First-principles data

compound & symmetry & method & surface energy σ [J m⁻²] \\
\hline
hexagonal Mo$_{2}$GeAs(10-13) surface & P-6m2, #187 & DFT (r2SCAN) & 1.87 \\
tetragonal PH$_{4}$Br(201) surface & P4/nmm, #129 & r²SCAN+rVV10 & 0.35 \\